Simulation summary

crystal, system, theory, remark, result
W(110) (clean surface), "C atom (bonded to 3 C, and to W of the surface) of intact adsorbed Ru(EtCp)2, coverage 0.88 per nm²", RPBE ΔSCF on r²SCAN+rVV10 geometries, "not checked against measurements; partly dissociated, with a bond stretched by over 18%", "core-level C 1s binding-energy shift (relative to C bonded to 3 C and Ru in gaseous Ru(EtCp)2, after adding the adsorbate-free surface's work function) -1.34 eV"
clean Si(111)-(2×2) adatom–rest-atom surface, "C atom (bonded to 3 H and C) of intact adsorbed EtOH, coverage 0.65 per nm²", HSE06 ΔSCF on r²SCAN+rVV10 geometries, not checked against measurements; the real surface's full reconstruction is left out, C 1s binding energy shift referenced to gas-phase ethanol (C bonded to 3 H and C) -0.10 eV
clean bixbyite In2O3(111) surface, "C atom (bonded to 3 H and O) of intact adsorbed MeOH, coverage 0.56 per nm²", PBEsol ΔSCF on r²SCAN+rVV10 geometries, not checked against measurements, shift in carbon 1s binding energy from that of C bonded to 3 H and O in methanol vapor -0.61 eV
α-cristobalite SiO2(101) surface with 2.4 OSi(CH3)3 and 2.4 OH groups per nm², "C atom (in a molecule with no bond to the surface; bonded to 3 H and C; one of 6 alike) of intact adsorbed W(NtBu)2(NMe2)2, coverage 0.61 per nm²", r²SCAN ΔSCF on r²SCAN+rVV10 geometries, not checked against measurements; one of several forms of this termination, core-level C 1s binding-energy shift (relative to C bonded to 3 H and C in gaseous W(NtBu)2(NMe2)2) -0.63 eV; initial-state part of the C 1s shift (relative to C bonded to 3 H and C in gaseous W(NtBu)2(NMe2)2) -0.11 eV; final-state (screening) part of the C 1s shift (relative to C bonded to 3 H and C in gaseous W(NtBu)2(NMe2)2) -0.52 eV
hydroxyl-covered wurtzite-type ZnO(0001) bearing 5.6 bridge-bonded OH groups per square nanometer, "C atom (in C4H12InN2; bonded to 3 H and N; C-N 1.46 Å; one of 2 alike) of the adsorbed product of the step O-H* + In(NMe2)3 → O-In(NMe2)2* + HNMe2, coverage 0.92 per nm²", HSE06 ΔSCF on r²SCAN+rVV10 geometries, not checked against measurements; the slab has an unscreened polarization field; the product may have lower forms, core-level C 1s binding-energy shift (relative to C bonded to 3 H and N in gaseous In(NMe2)3) -2.19 eV
SiO2/4H-SiC(11-20), C atom (bonded to 1 C at 1.56 Å and 3 Si at 1.92 to 1.95 Å; 1.7 Å from the defect's centre; 5.5 Å into the 4H-SiC from the interface) at a Si vacancy (charge +1; spin moment 1 μB; 6.8 Å into the 4H-SiC from the interface) in a stack, HSE06 ΔSCF, atoms' shifts narrowly missed their lab check; one small model of the interface; the mean of any spin-split line; atoms move off their sites, EB(C 1s) − ⟨EB⟩(C 1s inside defect-free 4H-SiC) 1.10 eV
Ru(0001) (clean surface), "C atom (bonded to H, 2 C and Ru; one of 5 alike) of intact adsorbed RuCp2, coverage 0.99 per nm²", RPBE ΔSCF on r²SCAN+rVV10 geometries, "not checked against measurements; partly dissociated, with a bond stretched by over 18%; a charge-transfer final state, so the main line may lie higher", "C 1s core-level shift relative to C bonded to H, 2 C and Ru in gas-phase RuCp2 (adsorbate-free surface's work function added) -0.36 eV"
amorphous Al2O3 surface at a coverage of 7.2 OH per nm², "C atom (bonded to 3 H and C; one of 8 alike) of intact adsorbed Hf(NEt2)4, coverage 0.45 per nm²", PBEsol ΔSCF on r²SCAN+rVV10 geometries, "not checked against measurements; one small patch, and a learned potential made the glass; the surface is metastable, as it has a lower form; at best metastable, as a reacted form is lower", core-level C 1s binding-energy shift (relative to C bonded to 3 H and C in gaseous Hf(NEt2)4) -0.90 eV
clean AlN(10-10) surface, "C atom (in C3H9Si; bonded to 3 H and Si, and to Al of the surface) of the adsorbed product of the step SiMe3(NMe2) → SiMe3* + NMe2*, coverage 1.08 per nm²", r²SCAN ΔSCF on r²SCAN+rVV10 geometries, not checked against measurements; the product may have lower forms, C 1s core-electron binding energy (CEBE) relative to that of C with 3 H and one Si as bonded neighbours in the free Me3SiNMe2 molecule 0.03 eV
clean m-HfO2(-111), "C atom (in C2F3O2; bonded to 3 F and C) of reacted CF3COOH (split into C2F3O2 (on Hf) and H (on O)), coverage 0.76 per nm²", r²SCAN ΔSCF on r²SCAN+rVV10 geometries, not checked against measurements; other products may be lower, ΔEB(C 1s) relative to C coordinated by 3 F and one C in CF3COOH gas -1.61 eV; initial-state C 1s CLS vs. C with 3 F and one C as nearest neighbors in CF3COOH vapor -0.41 eV; core-hole screening contribution to the C 1s binding energy shift with respect to C bound to 3 F and another C in gaseous CF3COOH -1.20 eV
pristine (0001) facet of β-phase Si3N4, "C atom (bonded to 3 H and C; 1.8 Å above the adsorbate-free surface's top heavy atom) of intact adsorbed Ti(OiPr)4, coverage 0.67 per nm²", r²SCAN ΔSCF on r²SCAN+rVV10 geometries, "not checked against measurements; the surface is metastable, as it has a lower form", core-level C 1s binding-energy shift (relative to C bonded to 3 H and C in gaseous Ti(OiPr)4) 0.60 eV; initial-state part of the C 1s shift (relative to C bonded to 3 H and C in gaseous Ti(OiPr)4) 2.25 eV; final-state (screening) part of the C 1s shift (relative to C bonded to 3 H and C in gaseous Ti(OiPr)4) -1.65 eV
clean NiAl(110) surface, "C atom (bonded to H and 2 C; one of 3 alike) of intact adsorbed pyridine, coverage 1.08 per nm²", RPBE ΔSCF on r²SCAN+rVV10 geometries, "not checked against measurements; a charge-transfer final state, so the main line may lie higher", "core-level C 1s binding-energy shift (relative to C bonded to H and 2 C in gaseous pyridine, a mean over 3 such atoms, after adding the adsorbate-free surface's work function) -1.09 eV"